Computed values

transition-state theory on HSE06-D3(BJ)//r2SCAN+rVV10 gives the reaction BuNH2 → C4H10N* + H* (by N-H scission, opening one of the surface's Si-N bonds; BuNH2 = butylamine) on amorphous Si₃N₄ with surface densities of 4.3 NH₂ and 4.3 NH per nm² (cell footprint 1.16 nm², gas pressure set to 10 Pa) (remark: r2SCAN+rVV10 missed its lab check on sticking probabilities; its edge-sharing tetrahedra may be unusually reactive; one patch of a glass that a learned potential made; the product can fall back, so it assumes a further step that takes 1 s; the slab has a lower form; with estimated vibrations) a log10 of the site-normalized net reaction rate in s⁻¹ at 150 °C, with competing channels neglected of -10.4, a log10 of the site-normalized net reaction rate in s⁻¹ at 250 °C, with competing channels neglected of -9.5, a log10 of the site-normalized net reaction rate in s⁻¹ at 350 °C, with competing channels neglected of -10.3 and a log10 of the site-normalized net reaction rate in s⁻¹ at 450 °C, with competing channels neglected of -10.8. r2SCAN gives an O atom (bonded to 1 In and 2 Ga; 3.71 Å from the defect) at an O vacancy holding one H (charge -1; as H on metal; the missing O was bonded to 1 In and 2 Ga; nearest metals Ga at 1.9 Å, In at 2.5 Å, Ga at 2.7 Å, In at 3.0 Å and In at 3.6 Å) in amorphous phase of In-Ga-Zn-O with 1:2:1 cation stoichiometry (remark: such values missed their lab check; a learned potential made the glass; metals trap two of the electrons, and in HSE06 such forms are almost never as stable as charge +1; includes a lasting rearrangement of the glass) a C_Q(¹⁷O) of 5.07 MHz and an EFG asymmetry parameter η of 0.55. PBEsol ΔSCF on r2SCAN+rVV10 geometries gives a C atom (in C5HF6O2; bonded to 3 F and C; one of 2 alike) of reacted hexafluoroacetylacetone (enol) (split into C5HF6O2 (on Hf) and H (on O)) on a-HfO₂ with OH coverage of 6.7 nm⁻² (0.84 nm⁻² coverage) (remark: not checked against measurements; one small patch, and a learned potential made the glass; other products may be lower) a ΔBE(C 1s) vs. Hhfac(g) (C bonded to 3 F and C, heavy neighbors at 1.34, 1.34, 1.34, 1.52 Å) of -2.26 eV. rev-vdW-DF2 predicts that the surface reaction Cp_ad → cyclo[CCHCHCHCH]_ad + H_ad on TiN(100) terminated by N and Ti (remark: this method missed its lab check) has a reaction barrier measured from the adsorbed reactant of 2.11 eV. r2SCAN+rVV10 predicts that the reaction Mo(cht)(CO)3 → C10H7MoO3* + H* (by C-H scission; Mo(cht)(CO)3 = tricarbonyl(cycloheptatriene)molybdenum) at a full inhibitor layer of 3-hexyne (bound by hexyne → C6H9* + ½ H2; 3.4 per nm²) on bare W(110) (1.48 nm² cell) has an interatomic distance between the reacting carbon and hydrogen atoms at the transition state of 1.48 Å, an interatomic distance between the reacting hydrogen and tungsten atoms at the transition state of 2.29 Å and an interatomic distance between the reacting carbon and tungsten atoms at the transition state of 2.28 Å. r2SCAN predicts that Ga at the coincidence interface of Cu(111) with Ru(0001) (one solute atom per 0.72 nm², matched at 13:12 surface cells, rotated by 16.1°, Ru strained by -2.7% and -2.7%) (remark: this method missed its lab check; an idealized interface, with no sites tried inside the Ru; the conductor would break within itself first) has a Rice-Wang change in work of separation per solute atom, solute on the Cu fracture surface (negative if embrittling) of -0.17 eV and an areal change in interface separation energy caused by the solute, solute left on the Cu surface of -0.04 J/m2. r2SCAN-D4//PBE0-D3(BJ) gives the gas-phase reaction Zn(C2H5)Br → ZnHBr + C2H4 (remark: not checked against measurements) a reaction enthalpy at 298 K of 113.0 kJ mol⁻¹. BEEF-vdW on rescaled rev-vdW-DF2 geometries predicts that Cl substituting for one Rh atom 0.7 Å beneath the stepped Rh(211) surface (Cl displaced from the lattice site after relaxation) (remark: the same calculation in rev-vdW-DF2 missed its lab check on pure metals; metastable, as the impurity lies lower away from the site) has an incorporation energy of Cl in place of Rh (Cl supplied by gaseous HCl minus ½ H₂, displaced atom going to crystalline Rh) of 0.06 eV and an E_segr from a like site at 4.5 Å depth to this site (negative if exothermic) of -3.47 eV. rev-vdW-DF2 on r2SCAN+rVV10 geometries gives Mo single atom + V_Se(top) in free-standing 1T-PtSe₂ monolayer (remark: not checked against measurements; from below, a trap on the path costs more to leave; assumes that the spin changes freely) an out-of-plane diffusion barrier across the sheet from the top side, from the landing site of 2.50 eV. a mean-field microkinetic model on rev-vdW-DF2 (worse than guessing on published processes) gives thermal ALD of MoSi2 on Si-terminated tetragonal MoSi2(112) from MoH2Cp2, then SiH3N(CH3)2 (doses: 10 Pa for 2 s then 100 Pa for 10 s, with 5 s purges) (remark: this model missed its lab check; growth from the precursor alone may be false; the model has no sink for the precursor's carbon, so any that stays limits growth; saturation is unsure, as dense layers rebuild the surface; no growth of MoSi2, with solid SiC favoured; that may be false, as this functional puts deposition too far uphill) a net Mo loading per cycle at T = 100 °C of 0.00 atoms/nm², a net Si loading per cycle at T = 100 °C of 0.00 atoms/nm², a net Mo loading per cycle at T = 200 °C of 0.00 atoms/nm², a net Si loading per cycle at T = 200 °C of 0.00 atoms/nm², a net Mo loading per cycle at T = 300 °C of 0.00 atoms/nm² and a net Si loading per cycle at T = 300 °C of 0.00 atoms/nm². ωB97M-V//ωB97X-D3(BJ) gives the gas-phase dissociative electron attachment e⁻ + SiMe2(NMe2) → SiMe(NMe2) + CH3⁻ (remark: not checked against measurements) a thermochemical threshold E_th(0 K) of 1.89 eV. r2SCAN+rVV10 predicts that w-Al₀.₇₅Sc₀.₂₅N:La with La at 16.7% of cation sites ((0001) film, equibiaxial strain +3%, one SQS realization, cell contents Al₂₈Sc₁₂La₈N₄₈) (remark: not checked against measurements) has a static k value perpendicular to the c-axis at fixed strain of 13.44 and an ε_33^S (static) of 17.34.